crystal	symmetry	system	method	MFA Curie temperature from a fit to different magnetic orderings [K]	Curie-Weiss temperature from energy mapping [K]	spin-wave bandwidth from exchange constants fitted to magnetic orderings [meV]
Zn3Fe2SiS8	Aem2	transition: Curie	r²SCAN fit to orders	1514	-2524	202